DFT results

Fe$_{13}$Ga$_{3}$ (Pm$\bar{3}$m) / r2SCAN / net magnetic moment: 2.08 μB per atom
CaPt$_{3}$Al$_{2}$ (20$\bar{2}$1) (P6/mmm) / r2SCAN / work function: 4.06 eV
Hf$_{7}$SiO$_{16}$ (011) (P1) / r2SCAN / surface energy: 1.29 J/m²
Li$_{3}$Ca$_{2}$Ni$_{3}$N$_{3}$ (P2/m), double counting: fixed, bands: r2scan, kelvin: 600 / r2SCAN+DMFT at 600 K with a fixed double counting / magnetic ions' share of the states at the poorer edge of the gap by DMFT, taken as 0 if there is no gap or a wide band sets it: 0.00 %
Tl$_{3}$HoS$_{3}$ (20$\bar{1}$) (P2$_{1}$/m) / r2SCAN+rVV10 / surface energy: 0.28 J/m²
VFeCoGe (F-43m) / r2SCAN / density: 8.49 g/cm³ / energy above competing phases: 112 meV/atom / cohesive energy: 4.67 eV/atom / states at Fermi level: 0.30 per eV per atom
wurtzite-derived Zn$_{3}$WN$_{4}$ (120) / r2SCAN / surface energy: 1.07 J/m²
MgMn$_{2}$SnO$_{6}$ (R3) / r2SCANh / band gap by r2SCANh: 1.32 eV / excess of the least direct gap over the band gap by r2SCANh: 0.11 eV
K2Sn2S5 (C2/c) / r2SCAN+rVV10 / calculated band gap: 1.88 eV [measured: band gap 2.36 eV (monoclinic)]
ScHf4NbSi4 (Pm), (10-1) surface / r2SCAN / surface energy: 2.27 J/m²
ZB InP (110) / r2SCAN+rVV10 / ionization potential: 5.41 eV [measured: ionisation energy 5.69 eV (zincblende, (110) face, 300 K, photoemission)]
Ge$_{2}$Se$_{3}$ (R$\bar{3}$m) / HSE06 / calculated band gap: 0.00 eV [measured: Ge2Se3 (amorphous): optical gap 1.8 eV]
AlAsO$_{4}$ (I4$_{1}$md) / AFQMC on cohesion (with the RPA's size correction) / cohesive energy by AFQMC: 5.17 eV per atom / share of the cohesive energy that comes from correlation: 44.4 %
CdZn$_{2}$O$_{3}$ (101) (Cc) / r2SCAN / surface energy: 1.03 J/m²
K3O(NO2) (I4cm) / r2SCAN / bulk modulus: 25 GPa
NaAgAl2Se4 (I-4) / GW (G0W0 from HSE06) / calculated band gap: 3.53 eV
BaSrAuN (R3m) / AFQMC on cohesion (with the RPA's size correction) / cohesive energy by AFQMC: 3.632 eV per atom / share of the cohesive energy that comes from correlation: 59 %
Pd$_{2}$S$_{3}$ (Pmmn) / DD-RSH-CAM with spin-orbit coupling / calculated excess of the least direct gap over the band gap by DD-RSH-CAM: 0.06 eV
BaPtF$_{6}$ (R$\bar{3}$) / r2SCAN / calculated band gap: 3.22 eV
AlSnO$_{3}$ (P$\bar{3}$1m) / r2SCAN / shear modulus: 50 GPa / Young's modulus: 131 GPa
TiTaC$_{2}$ (110) (P4/mmm) / r2SCAN / surface energy: 1.68 J/m²
Fe$_{7}$Si$_{4}$O$_{16}$ (P2$_{1}$/c) / r2SCAN+U / bulk modulus: 137 GPa
CaV$_{2}$O$_{5}$ (Pmmn) / DFT (HSE06) / band gap of the HSE06 run from which G0W0 starts: 3.34 eV
Cu$_{2}$VO$_{5}$ (Pnnm) / HSE06 (remark: the magnetic order is undecided) / net magnetic moment: 0.00 μB per atom